{"formula": "H_i near the a-Al2O3/a-SiO2 interface", "case": "d = 2.1 Å from interface 1 into a-Al2O3, bonding: 1 O (q = +1), 2 Al (q = -1)", "xc": "r2SCAN", "remark": "one site in one model; shallow levels aren't counted; its depth differs with its charge", "equilibrium charge state for EF = E_VBM of a-Al2O3 [e]": 1, "stable charge state with the Fermi level at the conduction band minimum of a-Al2O3 [e]": -1}